compound	symmetry	functional	low-frequency dielectric constant
MoTeSe	R3m	r2SCAN and r2SCAN+rVV10	15.4
AgSbSO2F6	P21/c	DFT-r2SCAN	5.2
ordered AuSe₀.₅S₀.₅	Cm	r2SCAN and r2SCAN+rVV10	13.3
lead mercury chromium oxide (Pb₂HgCrO₆)	P1̄	r2SCAN and r2SCAN+rVV10	14.6
strontium aluminum vanadium oxide (Sr₂AlVO₅)	Ima2	r2SCAN+U and HSE06	13.4
ordered MgTe₀.₇₅Se₀.₂₅	P4̄m2	r2SCAN and r2SCAN+rVV10	7.2
Ga₂Te₂Se	Cc	r2SCAN and r2SCAN+rVV10	13.0
BaSiTeO₆	P312	DFT-r2SCAN	9.4